First-principles data

Q: What does GGA-PBEsol give for TaIr5 (#12)?
A: The electronic density of states near the Fermi level (within about 0.4 eV) is 0.830 states/eV per atom.

Q: What does DFT-LDA give for In2SeS (P4/nmm) (4 + 4 superlattice) (remark: doubtful: the k-mesh, or the interpolation on it, may be too coarse)?
A: The electronic density of states near the Fermi level (within about 0.4 eV) is 0.417 states/eV per atom.